First-principles data

Compound & Symmetry & Case & Method & Remark & Formation energy E$_{f}$ [eV] \\
\hline
GeSi$_{3}$C$_{3}$Sn & P3m1 & neutral vacancy on the C sublattice (site 1 of 3), -1.5% biaxial strain in the (0001) plane of the ordered structure, 32-atom supercell, referenced to the pure elements & GGA-PBE & doubtful: it includes the strain energy of another functional's geometry & -1.69 \\
Ge$_{3}$As$_{4}$ & P31c & neutral vacancy on the Ge sublattice (site 2 of 2), Ge-rich case, periodic cell with 28 atoms & MACE-MPA-0 (machine-learned potential) & - & 0.62 \\